Simulation summary

r2SCAN meta-GGA predicts that yttrium chromium gallium germanide (Y3CrGa3Ge2) in P-62m, no. 189 has a quadrupole coupling size (Ge) of 50.7 MHz and a highest NQR line (Ge) of 8.45 MHz.
r2SCAN meta-GGA predicts that the W-Ir compound WIr2 in Cmcm, no. 63 has an electrons per atom (filled shells, W 5d) of 4.9, a band centre from the Fermi level (filled shells, W 5d) of -3.32 eV, an electrons per atom (filled shells, Ir 5d) of 7.8 and a band centre from the Fermi level (filled shells, Ir 5d) of -3.72 eV.